Computed values

Formula; System; Functional; Remark; ¹¹⁹Sn isotropic hyperfine parameter [MHz]; A_dip(¹¹⁹Sn) (A∥ = A_iso + 2A_dip) [MHz]
rutile SnO2; H-N pair (H_i–N_O), charge +1, spin 1/2, about Cs symmetry, nucleus: Sn with 5 O at 2.02 to 2.24 Å and 1 N at 2.10 Å, 2.1 Å from the atom with the most spin, mean of 2 alike; DD-PBE0 on HSE06 geometries; "a lower, rearranged state exists; the isotropic part lacks core polarization"; 403; 10.0